Calculated properties

An O–vacancy defect pair (OAs–VAl) in aluminum arsenide (charge 0, C3v symmetry, local vibrational mode: the highest of 5, 2-fold degenerate) was studied in r²SCAN (remark: the ground state's spin is unsure), where its harmonic vibrational frequency equals 474 cm-1, its harmonic vibrational frequency (64-site supercell, single k-point) equals 480 cm-1 and its harmonic LVM frequency with the defect's ¹⁶O replaced by ¹⁸O equals 454 cm-1.